{"compound": "C₁₅H₉NO₃", "space_group": "#4", "method": "r2SCAN+rVV10", "⟨q_Bader⟩(H) [e]": 0.07}